Formula	System	Theory	Remark	Result
c-boron nitride	Cl on the N site, charge +1, 1 unpaired electron	r²SCAN + T-matrix	not checked against measurements; the defect's scattering is probably a little low; a weak resonance can come from the cell's size; leaves out scattering by the defect's spin or reorientation	resonant phonon-scattering frequency 11 THz
bare Rh(111)	surface Rh atom (bonded to 9 Rh, and to Al of the adsorbate; level with the adsorbate-free surface's top heavy atom) beside intact adsorbed AlMeCl2, coverage 1.01 per nm²	r²SCAN ΔSCF on r²SCAN+rVV10 geometries	its lab check passed, but had no case like this	core-level Rh 3d5/2 binding energy (from the Fermi level, calibrated to one measured line) 306.82 eV; core-level Rh 3d5/2 binding-energy shift (relative to the substrate's own line) -0.40 eV; initial-state part of the Rh 3d5/2 shift (relative to the substrate's own line) -0.56 eV; final-state (screening) part of the Rh 3d5/2 shift (relative to the substrate's own line) 0.16 eV
reaction Ru(EtCp)2* → Ru(EtCp)* + (EtCp)* on Al-terminated RuAl(100)	-	RPBE//rev-vdW-DF2	this method puts whole depositions too far uphill	reaction energy (each species adsorbed separately) -1.42 eV
reactant complex of the gas-phase reaction HN(CH3)2 + Si(O)(OSiH3)2 → Si(OH)(OSiH3)2(N(CH3)2)	singlet; second reactant: a molecular model of a silanone, which is an Si=O; surface modeled: silica	ωB97X-D3(BJ)	-	entropy at 298 K and 1 bar relative to the separated reactants -179.1 J/(mol K); total Hirshfeld charge on the first reactant's atoms 0.45 e
gas-phase reaction between SiBr4 and CH3 yielding SiBr3 and CH3Br by abstraction	-	transition-state theory with Eckart tunneling on CCSD(T)//ωB97X-D3(BJ)	this method's rates of abstraction were about tenfold off measurements; its basis overbinds saddles with such heavy atoms, so the barrier is probably too low	log10 of the rate constant in cm³ molecule⁻¹ s⁻¹ (100 °C, high-pressure limit) -25.1; log10 of the rate constant in cm³ molecule⁻¹ s⁻¹ (200 °C, high-pressure limit) -22.5; log10 of the rate constant in cm³ molecule⁻¹ s⁻¹ (300 °C, high-pressure limit) -20.8; log10 of the rate constant in cm³ molecule⁻¹ s⁻¹ (400 °C, high-pressure limit) -19.6
aluminium nitride	Ge on the Al site	HSE06 hybrid DFT	the host's gap may be too narrow; this method missed its lab check	transition level above valence band (+1/-1) 4.75 eV; transition level below conduction band (+1/-1) 0.85 eV
antiparallel bilayer of MoSi2N4 in AbBcBbA BaAcAaB stacking	sites lettered from the bottom, anions in capitals	optB86b-vdW	not checked against measurements	interlayer shear mode of rigid layers 24.1 cm-1; interlayer breathing mode of rigid layers 34.5 cm-1
a-InZnO (In:Zn = 2:1)	In atom (bonded to 6 O; 3.38 Å from the defect) at interstitial H (charge +1; as a hydroxyl; nearest metals In at 2.4 Å, In at 2.7 Å, In at 2.8 Å, In at 2.9 Å and In at 3.3 Å)	LAK on r²SCAN geometries	such values missed their lab check, which had only other elements; a learned potential made the glass	quadrupole coupling C_Q of ¹¹⁵In 322 MHz
α-aluminium oxide	Fe on the Al site, charge 0, spin 5/2, about C3 symmetry	r²SCAN on HSE06 geometries	-	net spin on all the Al atoms 0.03 electrons; net spin on all the Fe atoms 4.17 electrons; net spin on all the O atoms 0.80 electrons
a-InGaZnO4 cooled at a rate of 3 × 10¹² K/s	In atom (neighbours O at 2.12, 2.13, 2.13, 2.16 and 2.23 Å; nearest metal Ga at 3.11 Å; 5.22 Å from the defect) at an O vacancy (charge +1; the missing O was bonded to 1 In, 1 Ga and 1 Zn; nearest metals In at 2.0 Å, Zn at 2.0 Å, Ga at 2.6 Å, Ga at 3.2 Å and In at 3.8 Å)	r2SCAN meta-GGA	not checked against measurements; a learned potential made the glass; it may ionize in a larger cell; this method's Ga and In couplings were 30 to 70% too small in two measured radicals; the isotropic part lacks core polarization; this form is never the stable one in HSE06	isotropic ¹¹⁵In hyperfine coupling 102 MHz; principal ¹¹⁵In hyperfine value (smallest in size) 102 MHz; principal ¹¹⁵In hyperfine value (middle in size) 102 MHz; principal ¹¹⁵In hyperfine value (largest in size) 104 MHz
magnesia	Ge on the Mg site, charge 0, atom: O with 5 Mg at 2.02 to 2.13 Å and 1 Ge at 2.23 Å, 2.2 Å from the defect	r²SCAN ΔSCF	such values missed their lab check	core-level O 1s binding-energy shift (relative to the perfect crystal) -0.38 eV; initial-state part of the O 1s shift (relative to the perfect crystal) 0.14 eV; final-state (screening) part of the O 1s shift (relative to the perfect crystal) -0.52 eV
gas-phase dissociation ZnH(vinyl)⁻ → Zn(vinyl) + H⁻	-	ωB97M-V//ωB97X-D3(BJ)	not checked against measurements; more diffuse functions might bind the anion more; the ion is at best metastable	dissociation energy at 0 K 2.28 eV
W_In defect near the interface between amorphous Al2O3 and the amorphous In3GaZn2O8 beneath it	0.3 Å into the amorphous In3GaZn2O8 from interface 1	r2SCAN meta-GGA	one site in one model; one charge is only metastable; the same calculation in HSE06 missed its lab check	transition level above valence band of amorphous In3GaZn2O8 (+3/+2) 2.26 eV
elemental silicon	N interstitial defect neighboring a substitutional C dopant, charge 0, spin 1/2, about C1 symmetry, nucleus: Si with 1 N at 1.73 Å, 1 C at 1.91 Å and 1 Si at 2.37 Å, with the most spin	HSE06 hybrid DFT	the isotropic part lacks core polarization	principal ²⁹Si hyperfine value (smallest in size) -194 MHz; principal ²⁹Si hyperfine value (middle in size) -195 MHz; principal ²⁹Si hyperfine value (largest in size) -340 MHz
CCHCHCHCC/Ru(10-15) adsorption system	-	rev-vdW-DF2	-	net Bader charge on the adsorbate -1.32 e; work function change on adsorption (one adsorbate per 1.35 nm²) -0.32 eV; highest harmonic wavenumber of the adsorbate 3054 cm-1
reaction Ge(SiH3)3-H + F⁻ (Ge-H cleavage, aqueous, SiGe cluster model)	3 further explicit waters, etchant at 1 mol/L, direct path with no adduct	B3LYP-D4/C-PCM	this method missed its lab check; a lower path may exist; ωB97M-V's barriers for Ge and SiGe are far above those from measured etch rates	Gibbs energy rise at 25 °C (between the two points that set ωB97M-V's barrier) 188.5 kJ/mol